First-principles data

Formula, System, Functional, Remark, Result
surface reaction CH2CO_ads → CH2_ads + CO_ads over Ru(10-15), -, rev-vdW-DF2, not checked against measurements, ΔE_r (each adsorbed species calculated separately) -0.54 eV
the reaction Co(iPr-amd)* + H* → Co* + HiPr-amd* on Al/Co-terminated CoAl(110), "HiPr-amd: N,N'-diisopropylacetamidine, iPr-amd: N,N'-diisopropylacetamidinate", RPBE//rev-vdW-DF2, this method puts whole depositions too far uphill; the program warned about an electronic state; may include the slab's own magnetism, ΔE_r (each adsorbed species calculated separately) 0.80 eV
the reaction NH2N* → NHN* + H* on Mo(110), -, rev-vdW-DF2, not checked against measurements, ΔE_r (each adsorbed species calculated separately) -0.62 eV
H-covered Si(001)-2×1, "reaction Cl(g) + H* → HCl(g) (abstraction by a radical) at a surface Si atom, 2.36 nm² cell", HSE06-D3(BJ)//r²SCAN+rVV10, not checked against measurements; the path is probably at a poor site, "net reaction energy including product desorption, from separated reactants to separated products -1.11 eV; ΔE_rxn from the separated reactants to the adsorbed products, prior to desorption -1.38 eV; energy needed to release the adsorbed product into the gas phase 0.27 eV"
CH3I(ads) → CH3(ads) + I(ads) on Si-terminated Mo3Si(110), -, rev-vdW-DF2, not checked against measurements, ΔE_r (each adsorbed species calculated separately) -1.15 eV
pristine Ir(111) surface, "etch step O3(g) → O (on 1 Ir) + O2 (on 2 Ir) (O3 breaking its O-O bond), A = 1.02 nm² per surface cell", rev-vdW-DF2//r²SCAN+rVV10, not checked against measurements; its electronic state is in doubt, reaction energy from the separated reactants to the product -3.55 eV
otherwise clean Si(001)-2×1 with its in-plane lattice constant strained by −3.0%, "reaction SiH2Cl* → SiH2* + Cl* (decomposition of an adsorbed fragment; the group's Cl moves to a surface Si atom that is three or more bonds from its site, and its Si atom bonds to a surface Si atom that is two bonds from its site) at the two atoms of one dimer (Si-SiH2Cl and Si-Cl), lateral cell area of 2.22 nm²", RPBE//r²SCAN+rVV10, "not checked against measurements; a state with two lone dangling bonds may have a lower, spin-polarized form", energy change of the reaction -0.19 eV
reaction (MeCp)* + O* → cyclo[C(CH2)CHCHCHCH]* + OH* on Rh(211), -, r²SCAN+rVV10//rev-vdW-DF2, not checked against measurements; the slab's lower magnetic state isn't used, ΔE_r (each adsorbed species calculated separately) -0.56 eV
a-Zn2SiO4, "reaction Si-O + HF → Si-F + H-O of one molecule with one Si-O bond, at one 1.65 Å bond selected for low product energy, attacked Si coordinated by 4 O, leaving O by 1 Si and 2 Zn, its other bonds at 119° and 123° to the breaking bond", rev-vdW-DF2 on r²SCAN+rVV10 geometries, the same calculation in r2SCAN+rVV10 missed its lab check on reaction energies; a learned potential made the glass; other bonds change too; the search is unsure in glasses with a metal; the molecule splits at another bond first, "Δ_rE relative to the infinitely separated molecule and glass, negative if exoergic -0.88 eV"
reaction TiCpCl3* + H* → TiCl3* + CpH* on Si-terminated TiSi(210) (axes b < c < a), -, rev-vdW-DF2, this method puts whole depositions too far uphill, ΔE_r (each adsorbed species calculated separately) 0.32 eV
the reaction CH2CC* → CH2C* + C* on Ru/Si-terminated CsCl-type RuSi(110), -, RPBE//rev-vdW-DF2, not checked against measurements, ΔE_r (each adsorbed species calculated separately) 0.53 eV
OH-terminated amorphous SiO2 (4.1 OH nm⁻²), "reaction O-H* + Mo(C6H6)2 → O-Mo(C6H6)(C6H6·H)* at a full inhibitor layer of acetic acid (bound by AcOH + OH* → C2H3O2* + H2O; 3.4 per nm²), less one molecule per cell,, slab cell with a surface area of 1.45 nm²", rev-vdW-DF2//r²SCAN+rVV10, not checked against measurements; a spectator ligand has slipped on or left its metal; a structure isn't fully relaxed; one patch of a glass that a learned potential made; the slab has a lower form, reaction energy from the separated reactants to the adsorbed products 0.51 eV